With LDA, we obtain for the AgLi₂NaI₄(100) surface [I4̄2m] (13.2 Å film) an electron affinity χ of 3.32 eV.